DFT (PBEsol) predicts that V4N2PAs (space group P-6m2) has an elastic stiffness coefficient c33 of 383.1 GPa, an elastic stiffness coefficient c44 of 126.8 GPa, a ν_H of 0.298, a longitudinal sound velocity v_l (polycrystalline) of 7.714 km s⁻¹, a transverse sound velocity v_t of the polycrystalline aggregate of 4.139 km s⁻¹ and a θ_D^el of 618.4 K. DFT (r2SCAN) predicts that Sc3CoCu2 (space group Cmmm) (remark: doubtful: it includes the strain energy of another functional's geometry) has an E_form of -0.28 eV per atom. TASK gives ordered Mg0.5Hg0.5Se(110) surface (space group I-42d) (slab thickness = 10.6 Å) an electron affinity of 3.65 eV. DFT (r2SCAN) predicts that LaNi2Ga(10-10) surface (space group P6_3/mmc) (slab thickness = 7.2 Å) has an average distance from each atom to its closest neighbor of 2.471 angstrom, a geometric slab thickness excluding atomic radii of 5.806 angstrom and a shortest interatomic contact of 2.359 angstrom. DFT (r2SCAN) gives the (110) surface of Nb2WMo (space group Fm-3m) (6.8 Å film) a surface energy of 2.90 J/m². SevenNet-l3i5 (machine-learned potential) predicts that a neutral Sn vacancy in Rb2Sn2O3 (space group R-3m) (28-atom cell, from the pure elements) has a defect formation energy of 2.38 eV. DFT (PBEsol) gives IrCo2Pt (space group P4/nmm) (remark: without LO-TO splitting) a highest Γ-point phonon frequency of 236 cm^-1. DFT (r2SCAN) predicts that Na at the Sr position (Na_Sr) in Sr2Zn4AlSn3 (space group P-4m2) (1 out of 8) has a substitution energy E_sub of 1.57 eV. MS2 gives Pb at the Ga position (Pb_Ga) (6-fold site) in KGa3 (space group F222) (1 out of 18) (remark: doubtful: it includes the strain energy of another functional's geometry) a substitution energy E_sub of 0.90 eV. hybrid DFT (HSE06) predicts that Mo at the Al position (Mo_Al) (6-fold site) in theta-Al2O3 (1 out of 12) has a calculated largest gap near E_F of 3.822 eV, a calculated ε(lowest unoccupied) − ε(highest occupied) of 3.822 eV and a total spin magnetic moment of the cell of 3 μ_B. Experiment gives undoped Al2O3 (θ, C2/m) a band gap of 7.4 eV. PET-OMat-S (machine-learned potential) predicts that Ag2CuZn3 (space group Cmmm) has an E_form of -0.05 eV per atom. PET-OMat-S (machine-learned potential) predicts that Ga at the Mn position (Ga_Mn) in MnTe2 (space group P-3m1) (1 out of 9) (remark: doubtful: it includes the strain energy of another functional's geometry) has a substitution energy E_sub of 0.39 eV. HSE03 predicts that Mg4IrPdGe2 (space group P-6m2) has a K_0 of 97 GPa. hybrid DFT (HSE06) predicts that Ga3PAs2(110) surface (space group C222_1) (slab thickness = 15.9 Å) has a calculated band gap of 1.54 eV. PET-OMat-S (machine-learned potential) predicts that HfTe (space group P-6m2) has a cell volume per atom of 23.6 A^3/atom. HISS gives the (10-11) surface of Fe3AlGe (space group R-3m) (16.8 Å film) a total magnetic moment per atom of 1.53 μB/atom.